Simulation summary

Task: estimate the GGA-PBEsol result for KScHf2O6 [Amm2].
Answer: calculated bandgap 3.53 eV

Q: What does GGA-PBE give for InAl3B2N6 [P3m1] (remark: doubtful)?
A: The calculated bandgap is 0.95 eV.

Q: What does GGA-PBEsol give for CoO [R3m] (biaxially strained by -3% in the (0001) plane)?
A: The calculated bandgap is 0.00 eV.

Q: What does r2SCAN meta-GGA give for Pb2ZrTiO6 [P4mm]?
A: The calculated bandgap is 2.81 eV.